Calculations on gaseous Mo(PhEt) (name: (ethylbenzene)molybdenum) with ωB97M-V//ωB97X-D3(BJ) yield a contribution of molybdenum 5s atomic orbitals to the molecular orbital holding the excess electron in the relaxed anion of 75 %, a proportion of the added electron's orbital lying outside the occupied shells of the free atoms at the optimized anion geometry of 21 % and a root-mean-square (RMS) radius of the orbital occupied by the extra electron in the geometry-optimized anion of 3.0 Å.